Calculated properties

- gaseous GeCl4(NMe3), name: tetrachloro(trimethylamine)germanium: binary-encounter-Bethe (BEB) theory on G0W0 levels//ωB97X-D3(BJ) (remark: not checked against measurements) electron energy at which the ionization cross section peaks 70 eV
- gaseous Si(nPr)Cl2, name: dichloro(propyl)silicon: binary-encounter-Bethe (BEB) theory on G0W0 levels//ωB97X-D3(BJ) (remark: not checked against measurements) electron energy at which the ionization cross section peaks 68 eV